Simulation summary

Formula  Symmetry  Theory  Remark  Mixing enthalpy with respect to P3m1 In<sub>2</sub>PSb and P3m1 In<sub>2</sub>AsSb [meV atom⁻¹]
In6As2PSb3  P31m  PBE0  doubtful: it includes the strain energy of another functional's geometry  -0.895